Calculated properties

* underdense amorphous InGaZnO4 of density 5.53 g/cm³, O atom (bonded to 2 In and 1 Ga; 2.22 Å from the defect) at interstitial H (charge +1; as a hydroxyl; nearest metals In at 2.5 Å, Zn at 2.6 Å, In at 2.6 Å, Zn at 2.7 Å and Ga at 2.9 Å): DFT (r2SCAN) (remark: not checked against measurements; a learned potential made the glass; includes a lasting rearrangement of the glass; without the cell's charged background, about 0.2 eV higher per unit of positive charge; with the core hole its sign may differ) initial-state O 1s core-level binding energy shift relative to the O average in the defect-free film -0.15 eV, defect-induced initial-state shift in the O 1s binding energy of the same atom -0.17 eV